DFT results

At the DFT (r2SCAN) level, LaCu2InSn (P4/nmm) shows a shortest Cu–Sn bond length of 2.54 Å, a shortest Cu–In bond length of 2.67 Å and a shortest La–Sn bond length of 3.37 Å.

At the r2SCAN+rVV10 level, NaTl2GaI4 (sodium thallium gallium iodide) (P2/m) shows a shortest Na–I bond length of 3.23 Å, a shortest Ga–I bond length of 3.26 Å and a shortest Tl–I bond length of 3.45 Å.

At the DFT (r2SCAN) level, HfZr3N (hafnium zirconium nitride) (Pmn2_1) shows a shortest Hf–N bond length of 2.22 Å and a shortest Zr–N bond length of 2.26 Å.

At the DFT (r2SCAN) level, intermetallic YbPdPb (P-62m) shows a shortest Pd–Pb bond length of 2.86 Å and a shortest Yb–Pd bond length of 3.07 Å.

According to DFT (r2SCAN), Rb3CeF8 (rubidium cerium fluoride) (I4/mmm) has a shortest Ce–F bond length of 2.27 Å and a shortest Rb–F bond length of 2.84 Å.

According to DFT (r2SCAN), Mn5Ge3B (P63/mcm) has a shortest Mn–B bond length of 2.12 Å, a nearest-neighbour spacing d(Mn–Mn) of 2.48 Å and a shortest Mn–Ge bond length of 2.52 Å.

At the r2SCAN+rVV10 level, RbBiS2 (rubidium bismuth sulfide) (R3m) shows a shortest Bi–S bond length of 2.85 Å and a shortest Rb–S bond length of 3.28 Å.

According to r2SCAN+rVV10, Tl3Cr2ZrSe6 (thallium chromium zirconium selenide) (C2/m) has a shortest Cr–Se bond length of 2.58 Å, a shortest Zr–Se bond length of 2.69 Å and a shortest Tl–Se bond length of 3.27 Å.